DFT results

At the r2SCAN meta-GGA level, LuBi(BO3)2 (space group R-3, #148) shows a formation energy from the elements of -2.65 eV/atom.
According to DD-r2SCANH with spin-orbit coupling, the silver scandium molybdenum oxide AgScMo2O8 (space group P-3m1, #164) has a theoretical energy band gap of 5.59 eV.
At the HSE06 hybrid DFT level, BiSc(BO3)2 (space group R-3, #148) shows a theoretical smallest valence-to-conduction band separation at the same k-point of 5.31 eV.
At the r2SCAN meta-GGA level, ZrNbO3(PO4) (space group P-3) shows a magnetic moment per atom of 0.00 Bohr magnetons per atom.
According to r2SCAN meta-GGA, the Mg-Pd-Pt compound MgPdPt (space group Imm2, #44) has a magnetic moment per atom of 0.00 Bohr magnetons per atom.
According to HSE06 hybrid DFT, the mercury gallium oxide HgGa2O4 (space group Fd-3m, #227) has a V/N of 11.7 Å³ per atom.
At the r2SCAN meta-GGA level, the Li-Ag-Pb compound Li2AgPb (space group Fm-3m, #225) shows a theoretical energy band gap of 0.00 eV.
According to r2SCAN+D4, AlSbO3 (space group P-31m, #162) has a V/N of 17.7 Å³ per atom.
According to r2SCAN meta-GGA, the Ca-Pd-Be compound CaPd3Be (space group Pm-3m, #221) has a magnetic moment per atom of 0.00 Bohr magnetons per atom.
At the r2SCAN+rVV10, from the Fermi surface level, the rubidium nickel phosphide Rb2NiP (space group P-3m1, #164) shows an average plasma frequency ωp of 3.21 eV.
According to PBE against the same mixture, the hafnium nickel antimonide Hf3Ni3Sb4 (space group I-43d, #220) (compare: mixture) has a PBE energy relative to the mixture of competing phases of 18 meV/atom.
At the HSE06 hybrid DFT level, NbSF3 (space group Imm2, #44) shows a theoretical energy band gap of 3.62 eV.